DFT results

formula; space group; case; method; remark; binding energy of interstitial chlorine to the vacancy excluding ZPE (positive for attraction) [eV]; Eb(Cl–vacancy) for interstitial Cl (positive = bound, incl. r²SCAN ZPE) [eV]
Ta2C; P-3m1; Cl bound to the Ta vacancy, Cl next to 3 Ta and 3 C; PBEsol on rescaled r2SCAN geometries; "not checked against measurements; the lowest interstitial has a host atom off its site, which may take a high barrier to reach; in the undisturbed crystal it would dissolve less, bind to vacancies more strongly and perhaps move faster"; 5.54; 5.55